Simulation summary

Within r²SCAN, L12 PdCu3 (Pm-3m) is found to have a ħω_ph at 50% of cumulative ρ(77 K) of 15 meV. the hafnium copper silicide HfCuSi2 (P4/nmm, No. 129) was studied in PBEsol + SOC, where its ħω_ph at 50% of cumulative ρ(77 K) equals 15 meV. Within r²SCAN, intermetallic Mg2Cu (Fddd, No. 70) is found to have a ħω_ph at 50% of cumulative ρ(77 K) of 15 meV. Within r²SCAN, CuCo2S4 (Fd-3m) is found to have a ħω_ph at 50% of cumulative ρ(77 K) of 15 meV. orthorhombic PtGe was studied in PBEsol + SOC, where its ħω_ph at 50% of cumulative ρ(77 K) equals 9.4 meV. Within r²SCAN, the strontium platinum germanide SrPtGe (P213, No. 198) is found to have a ħω_ph at 50% of cumulative ρ(77 K) of 9.7 meV. Ru7B3 (P63mc) was studied in r²SCAN, where its ħω_ph at 50% of cumulative ρ(77 K) equals 16 meV. the yttrium aluminum carbide Y3AlC3 (Pmma, No. 51) was studied in r²SCAN, where its ħω_ph at 50% of cumulative ρ(77 K) equals 15 meV.